tetragonal GaAl$_{2}$N$_{3}$ (I$\bar{4}$m2, no. 119) by SevenNet-l3i5 (machine-learned potential) -> formation energy -1.13 eV/atom
trigonal FeCo$_{5}$Pd$_{2}$ (11$\bar{2}$0) surface (P3m1, no. 156), 6.4 Å thin film by HSE12 (remark: doubtful: the cells may be in different spin or electronic states, so their differences needn't come from the stated change) -> work function 4.32 eV
rhombohedral Sc$_{4}$Pt$_{2}$PdCu (R$\bar{3}$m, no. 166), silver incorporated on the platinum sublattice, 1/8 substitution by r2SCAN+rVV10+SOC -> density of states within about 0.4 eV of the Fermi level 0.589 states/eV per atom
trigonal Hf$_{3}$S$_{5}$Te (P31m, no. 157), neutral hafnium vacancy, periodic cell with 54 atoms by HSE06+D3(BJ) (remark: doubtful: a hybrid seldom loses a moment, so this one has probably kept a false state from its start) -> calculated widest gap near the Fermi level 1.156 eV, net spin moment of the cell 0.000 μB, largest spin moment on one atom 0.504 μB
trigonal Cu$_{2}$HfP$_{2}$ (10$\bar{1}$1) surface (P$\bar{3}$m1, no. 164), 8.6 Å thin film by hybrid DFT (HSE06) (remark: doubtful: it includes the strain energy of another functional's geometry) -> surface energy 1.81 J/m2
monoclinic Nb$_{2}$Te (C2/m, no. 12), sulfur incorporated on the tellurium sublattice (site 2 of 2), 1/12 substitution by DFT-PBEsol -> density of states within about 0.4 eV of the Fermi level 0.620 states/eV per atom
rhombohedral W$_{5}$Mo$_{3}$ (10$\bar{1}$0) surface (R32, no. 155), 6.1 Å thin film by optB88-vdW -> work function 4.10 eV
cubic ZrPtZnIn (F$\bar{4}$3m, no. 216) by r2SCAN+SOC -> density of states within about 0.2 eV of the Fermi level 0.378 states/eV per atom, mean Fermi velocity 5.813 10⁵ m/s
Hf4VS8Se2 (Cm), sheet, 1 layer by HSE06+D3(BJ) -> largest spin moment on one atom 1.114 μB
triclinic Ca$_{3}$Ni$_{2}$Ga$_{3}$ (P$\bar{1}$, no. 2), neutral gallium-on-nickel antisite defect, vs. pure elements, 32 atoms/cell by DFT (LDA) (remark: doubtful: it includes the strain energy of another functional's geometry) -> formation energy -0.22 eV
Ca2Pt2Sn (Immm), (100) surface, 4.4 Å film by DFT (r2SCAN) -> density of states within about 0.2 eV of the Fermi level 0.749 states/eV per atom
PdCo3SiGe3 (Cm) by SevenNet-l3i5 (machine-learned potential) -> volume 13.9 Å³/atom
Pt2Ni2CuRu3 (I4mm) by MACE-MPA-0 (machine-learned potential) -> transverse speed of sound in a polycrystal 2.740 km/s, elastic Debye temperature 383.7 K
tetragonal In$_{2}$GaP$_{3}$ (P$\bar{4}$m2, no. 115), neutral gallium vacancy, periodic cell with 24 atoms by DFT (r2SCAN) -> mean outward shift of the defect site's first shell of neighbours 0.020 Å, largest shift of a host atom 0.081 Å
monoclinic Y$_{2}$LuScO$_{6}$ (010) surface (P2$_{1}$/c, no. 14), 10.9 Å thin film by r2SCAN+D3(BJ)-ATM -> electron affinity 1.83 eV
orthorhombic Cd$_{2}$HgTe$_{3}$ (010) surface (Pmn2$_{1}$, no. 31), 13.8 Å thin film by DFT (LDA) -> electron affinity 4.33 eV